Computed values

crystal & space group & system & theory & remark & result \\
\hline
Ru$_2$Ni$_3$Al$_5$ & Cmmm, no. 65 & - & r²SCAN & - & formation energy -0.72 eV atom⁻¹ \\
Mn$_5$Rh & P-62m, no. 189 & - & LDA & - & N(E) within ~0.2 eV of E$_F$ 1.253 states/eV per atom \\
Ta$_4$WSe$_{10}$ & - & Nb at the Ta position (Nb$_\text{Ta}$) (site 4 of 4) in a sheet, 1-in-8 replacement & vdW-DF2 & - & WF 5.71 eV \\
Zn$_3$S$_2$Se & Cmc2$_1$, no. 36 & (110) slab, 7.6 Å thick film & HSE & - & ionization potential 6.75 eV \\
Pd3SeSTe4 & Cm & - & LAK & - & N(E) within ~0.4 eV of E$_F$ 0.434 states/eV per atom \\
FeCo4Ni2 & R3m & - & MEAM (force field) & - & Voigt–Reuss–Hill shear modulus 90.96 GPa; polycrystalline Young's modulus (Hill) 239.9 GPa; C11 333.9 GPa; C12 146.0 GPa; C13 164.8 GPa; C33 370.7 GPa \\
AlB$_2$N$_3$ & Pm, no. 6 & - & r²SCAN+D3(BJ)-ATM & - & theoretical largest energy gap near the Fermi level 3.840 eV; theoretical energy gap between occupied and unoccupied states 3.840 eV \\
Pd$_5$SnSe$_2$ & I4/mmm, no. 139 & two-dimensional structure, 2-layer & rev-vdW-DF2 & - & WF 4.75 eV \\
Hf$_2$Sn$_2$S$_7$Se & Pm, no. 6 & Al at the Sn position (Al$_\text{Sn}$) (next to 4 S and 2 Se), 1-in-4 replacement & SOGGA11 & doubtful: it includes the strain energy of another functional's geometry & ΔE$_{sub}$ -0.50 eV \\
Ti$_2$VSi$_2$ & P4/mbm, no. 127 & - & LAK & - & N(E) within ~0.4 eV of E$_F$ 0.533 states/eV per atom \\
Au$_3$Bi$_5$Sb & P31m, no. 157 & - & PET-OMat-S (machine-learned potential) & - & average volume per atom 27.2 Å³/atom \\
In$_2$GeTe$_6$ & C2/c, no. 15 & - & r²SCAN & - & average volume per atom 40.8 Å³/atom \\
Ga$_3$Al$_2$BAs$_6$ & P3m1, no. 156 & Si at the Al position (Si$_\text{Al}$) (site 1 of 2), 1-in-6 replacement & HSE & - & theoretical largest energy gap near the Fermi level 0.793 eV; theoretical energy gap between occupied and unoccupied states 0.000 eV \\
CdIn$_4$Sb$_4$S & R3m, no. 160 & (11-20) slab, 9.1 Å thick film & HSE & - & theoretical energy band gap 1.47 eV \\
La3AuGa3Ge2 & P31m & Hg substituting for Au, 1 in 6 & HSE & - & N(E) within ~0.4 eV of E$_F$ 0.369 states/eV per atom \\
Ca$_3$Sn & P6$_3$/mmc, no. 194 & (0001) slab, 5.6 Å thick film & HSE & doubtful: it includes the strain energy of another functional's geometry & surface energy σ 0.71 J/m^2 \\
Y2ScZr3N6 & C2/m & (010) surface, 14.7 Å film & r²SCAN & - & surface energy σ 2.51 J/m^2 \\
calcium manganese chloride (CaMnCl4) & - & freestanding sheet & GGA-PBEsol & - & ionization potential 6.29 eV \\
CsRbCd$_2$Sb$_2$ & P4mm, no. 99 & - & vdW-DF-cx & - & N(E) within ~0.4 eV of E$_F$ 0.131 states/eV per atom \\
Ta$_2$Pd$_9$Au & P4/mmm, no. 123 & neutral Pd antisite on the Ta site (Pd$_\text{Ta}$), supercell size: 24 atoms, reference: pure elements & vdW-DF-C09 & doubtful: it includes the strain energy of another functional's geometry & E$_{form}$ 2.17 eV \\
rock salt strontium sulfide & Fm-3m, no. 225 & (110) slab, 4.2 Å thick film & vdW-DF & - & ionization potential 4.34 eV \\
MnTiF$_6$ (manganese hexafluorotitanate) & Fm-3m, no. 225 & (001) slab, 15.8 Å thick film & PBEsol+DMFT & - & largest long-lived d-shell local moment in the paramagnetic state 4.908 μB; largest equal-time local magnetic moment of any d shell 4.917 μB \\
MgV2Se4 & C2/m & (010) surface, 8.5 Å film & PET-OMat-S (machine-learned potential) & - & surface energy σ 0.52 J/m^2 \\
InAl$_8$ & I4/mmm, no. 139 & - & HSE & doubtful: it includes the strain energy of another functional's geometry & formation energy 0.08 eV atom⁻¹ \\